Within r2SCAN ΔSCF, Nb on Hf's site in monoclinic HfO2 in P21/c (charge +1, atom: O with 1 Nb at 1.93 Å and 2 Hf at 2.13 to 2.21 Å, 1.9 Å from the defect) (remark: such values missed their lab check) is found to have an oxygen 1s core-electron binding energy minus its value at the same site in the defect-free lattice of 0.66 eV, an O 1s core-level shift with respect to the site-averaged pristine bulk value of 0.42 eV, an initial-state contribution to the O 1s core-level shift relative to the same site in the perfect crystal of 0.94 eV and a final-state contribution to the O 1s core-level shift relative to the same site in the perfect crystal of -0.28 eV.
An O atom (neighbours Ga at 1.86 Å (which has 4 O), Zn at 1.95 Å (4 O), Zn at 2.06 Å (4 O), Ga at 2.20 Å (4 O); 2.41 Å from the defect) at interstitial H (charge -1; as H on metal; nearest metals Ga at 1.6 Å, Zn at 2.3 Å, Zn at 2.5 Å, In at 3.1 Å and Ga at 3.1 Å) in amorphous InGaZnO4 (cooled at 270 K/ps) was studied in r2SCAN ΔSCF (remark: not checked against measurements; a learned potential made the glass; usually not the lowest form at this charge; without the cell's charged background, about 0.2 eV higher per unit of positive charge), where its ΔBE(O 1s) relative to the O mean in the defect-free film equals -0.05 eV.
Within r2SCAN ΔSCF, an O atom (neighbours Zn at 1.99 Å (which has 4 O), Zn at 2.00 Å (4 O), Zn at 2.02 Å (3 O), Zn at 2.03 Å (3 O); 1.81 Å from the defect) at an O vacancy holding two H (charge 0; as two H on metals; the missing O was bonded to 4 Zn; nearest metals Zn at 1.9 Å, Zn at 2.0 Å, Zn at 2.1 Å, Zn at 2.1 Å and Zn at 3.7 Å) in amorphous mixed oxide of indium, gallium and zinc in the atomic proportions 1:1:4 (remark: not checked against measurements; a learned potential made the glass; includes a lasting rearrangement of the glass) is found to have a ΔBE(O 1s) relative to the O mean in the defect-free film of 0.02 eV.
An O atom (of a hydroxyl; neighbours Zn at 1.97 Å (which has 4 O), Zn at 2.02 Å (4 O), In at 2.24 Å (6 O); H at 1.006 Å; 1.01 Å from the defect) at interstitial H (charge +1; as a hydroxyl; nearest metals Zn at 2.2 Å, Ga at 2.4 Å, Zn at 2.4 Å, In at 2.6 Å and In at 2.8 Å) in amorphous In-Ga-Zn oxide (In:Ga:Zn = 2:1:1) was studied in r2SCAN ΔSCF (remark: a learned potential made the glass; without the cell's charged background, about 0.2 eV higher per unit of positive charge), where its ΔBE(O 1s) relative to the O mean in the defect-free film equals 1.62 eV.